First-principles data

Formula	System	Method	Remark	Binding energy (positive if bound) relative to 2 separate atoms of interstitial F 4.7 Å into the amorphous SiO2 (Fermi level at the VBM of amorphous Al2O3) [eV]	Binding energy (positive if bound) relative to 2 separate atoms of interstitial F 4.7 Å into the amorphous SiO2 (Fermi level at mid-gap of amorphous Al2O3) [eV]	Binding energy (positive if bound) relative to 2 separate atoms of interstitial F 4.7 Å into the amorphous SiO2 (Fermi level at the CBM of amorphous Al2O3) [eV]
complex of one oxygen vacancy and 2 fluorine atoms near the a-Al2O3/a-SiO2 interface	1.7 Å into the amorphous SiO2 from interface 1	DFT (r2SCAN)	one site in one model; includes a wider rearrangement of the stack; not checked against measurements	6.60	5.70	1.33